DFT (PBEsol) run on amorphous SiO2 with 4.1 OH per nm², band of the O-H stretch of hydrogen-bonded OH bonded to Si (the highest in wavenumber of 3 such; one mode per cell) at the reacting site after the step O-H* + SiMe3(OEt) → O-SiMe2(OEt)* + CH4, 1.5 nm² cell (remark: not checked against measurements; one small patch, and a learned potential made the glass; the product may have lower forms) finished: infrared band strength per cell for out-of-plane polarisation = 10 km/mol